compound & symmetry & case & functional & magnetic moment [μ_B/atom] \\
\hline
NiBa₂O₃F & P4/nmm & - & HSE & 0.1 \\
Al₄NiCo₂Ru & P4/mmm & -2.4% biaxial strain in the (100) plane & HSE03 & 0.2 \\